formula; symmetry; system; theory; remark; isotropic hyperfine parameter a(⁶⁹Ga) [MHz]; b(⁶⁹Ga) (axial hf term, A∥ = a + 2b) [MHz]
α-GaN; -; Ca–Mn defect pair (Ca(Ga)–Mn(Ga)), charge +1, spin 1, about Cs symmetry, nucleus: Ga with 4 N at 1.92 to 2.03 Å, 3.2 Å from the atom with the most spin, mean of 2 alike; PBEsol on HSE06 geometries; the isotropic part lacks core polarization; 29.8; 2.55
zinc blende GaP; F-43m, No. 216; O–Si defect pair (O(P)–Si(Ga)), charge -1, spin 1/2, about C1 symmetry, nucleus: Ga with 3 P at 2.42 to 2.57 Å and 1 Ga at 2.81 Å, 2.81 Å from the atom with the most spin; DD-PBE0 on HSE06 geometries; "this charge is never the stable one; the isotropic part lacks core polarization"; 1905; 16.1
β-Ga2O3; C2/m; C on O's site next to S on O's site, charge +1, spin 1/2, on the O site with 3 Ga at a mean 1.91 Å and the O site with 3 Ga at a mean 1.91 Å, about C1 symmetry, nucleus: Ga with 5 O at 1.92 to 2.03 Å, 4.29 Å from the atom with the most spin; PBEsol on HSE06 geometries; "this charge is never the stable one; the isotropic part lacks core polarization"; 41.2; 3.80